compound	symmetry	system	method	remark	calculated band gap energy at the crystal face [eV]
NbPr<sub>3</sub>O<sub>4</sub>Cl<sub>6</sub>(11-20)	P6<sub>3</sub>/m, no. 176	outermost layer Cl (out of OCl), subsurface Cl, Cl, Cl (out of PrCl), Pr (out of PrCl), Pr, O (out of OCl) and OCl	r²SCAN	4f levels left out	3.24
GaCsTe<sub>2</sub>(110)	C2/c, no. 15	outermost layer GaTe<sub>2</sub>, subsurface CsTe	r2SCAN+rVV10	-	1.57
WMg<sub>3</sub>O<sub>6</sub>(11-20)	R-3, no. 148	outermost layer half a layer of Mg, subsurface O	r²SCAN	-	3.37
Nb<sub>2</sub>P<sub>4</sub>O<sub>15</sub>(001)	P2<sub>1</sub>, no. 4	outermost layer O, subsurface O, O, O and Nb	r²SCAN	-	2.83
K3ZnH5	I4/mcm, no. 140	(101) slab, outermost layer a half-occupied layer of H, subsurface H and K	r²SCAN	-	2.87
ZnP<sub>2</sub>N<sub>4</sub>(10-11)	R-3, no. 148	outermost layer ZnN<sub>3</sub>, subsurface PN	r²SCAN	-	2.17
Ba<sub>2</sub>GeSe<sub>2</sub>S<sub>2</sub>(010)	P2<sub>1</sub>/m, no. 11	outermost layer Se, subsurface Ba<sub>2</sub>GeS<sub>2</sub>	r2SCAN+rVV10	-	2.11
Os<sub>3</sub>MnLa<sub>5</sub>O<sub>16</sub>(112)	P-1, no. 2	outermost layer half a layer of O, subsurface O	r2SCAN+U	-	0.75
ZnCu<sub>2</sub>O<sub>4</sub>(100)	Fd-3m, no. 227	outermost layer half a layer of Zn, subsurface 2 O	r²SCAN	-	0.00
BaGeSiS<sub>4</sub>(001)	P2<sub>1</sub>/m, no. 11	outermost layer 2 S, subsurface BaGeSi	r2SCAN+rVV10	-	2.76
NH<sub>4</sub>AsO<sub>2</sub>(100)	P2<sub>1</sub>/c, no. 14	outermost layer H, subsurface NH<sub>2</sub>O	r2SCAN+rVV10	-	4.05
Th<sub>2</sub>O<sub>9</sub>P<sub>2</sub>(201)	Cmce, no. 64	outermost layer O (out of ThO), subsurface half a layer of O, OP, Th (out of ThO) and O	r²SCAN	-	4.17
ordered Mg<sub>0.75</sub>Zn<sub>0.25</sub>O(201)	Cmmm, no. 65	outermost layer Mg<sub>3</sub>ZnO<sub>4</sub>, subsurface Mg<sub>3</sub>ZnO<sub>4</sub>	r²SCAN	-	3.38
alpha-Al2O3	R-3c	(01-12) surface, ending in O over Al	r²SCAN	-	4.93
BaCaV2O7	Pnma, no. 62	(101) slab, outermost layer a half-occupied layer of O, subsurface O, VO, O, BaVO2, a half-occupied layer of O and O	r²SCAN	-	1.72
ZnMn2F6	P42/mnm	(001) surface, ending in half a plane of ZnF2 over MnF2	r2SCAN+U	-	2.88